At the r2SCAN level, Ag5Zn7 (C2/m) shows a C<sub>11</sub> of 119 GPa, a C<sub>12</sub> of 95.6 GPa, a C<sub>13</sub> of 78.3 GPa, a C<sub>22</sub> of 134 GPa, a C<sub>23</sub> of 73.4 GPa and a C<sub>33</sub> of 168 GPa.

According to r2SCAN, Ba<sub>2</sub>ZrO<sub>4</sub> (barium zirconium oxide) (Pbam, #55) has a C<sub>11</sub> of 175 GPa, a C<sub>12</sub> of 98.2 GPa, a C<sub>13</sub> of 51.5 GPa, a C<sub>22</sub> of 138 GPa, a C<sub>23</sub> of 62.3 GPa and a C<sub>33</sub> of 211 GPa.

At the r²SCAN+U level, CrSnF<sub>4</sub> (chromium tin fluoride) (C2/c, #15) shows a C<sub>46</sub> of -8.5 GPa.

At the r²SCAN+U level, MnTiV<sub>2</sub>O<sub>6</sub> (manganese titanium vanadium oxide) (P1, #1) shows a C<sub>24</sub> of -3.9 GPa, a C<sub>25</sub> of -2.5 GPa, a C<sub>26</sub> of -1.1 GPa, a C<sub>34</sub> of -7.2 GPa, a C<sub>35</sub> of 1.8 GPa and a C<sub>36</sub> of -0.6 GPa.